Computed values

compound, case, functional, remark, stable charge state across the a-In₃GaZn₂O₈ band gap [e]
oxygen vacancy near the a-HfO₂/a-In₃GaZn₂O₈ interface, "0.8 Å deep in a-HfO₂, measured from interface 1", TASK, one site in one model; shallow levels aren't counted; the defect moves or rebonds away from this site; a lower structure may be missing, 2
oxygen vacancy near the a-Al₂O₃/a-In₃GaZn₂O₈ interface, "2.2 Å deep in a-Al₂O₃, measured from interface 1", TASK, one site in one model; shallow levels aren't counted; a nearby site is lower; a lower state of another sort isn't counted; a lower structure may be missing, 2